DFT results

Compound, Symmetry, Theory, "Calculated smallest direct band-gap energy Eg,dir [eV]"
lithium silicofluoride, "R3, #146", HSE, 11.05